Computed values

| compound | symmetry | theory | VBM-referenced center of mass of the occupied Br 4p partial DOS [eV] |
|---|---|---|---|
| rhombohedral TlIBr$_2$ | R$\bar{3}$m | r²SCAN+rVV10 | -2.18 |